Task: estimate the HSE result for triclinic Mg4HfSn4GeF30 (P1, #1).
Answer: calculated band gap 4.8 eV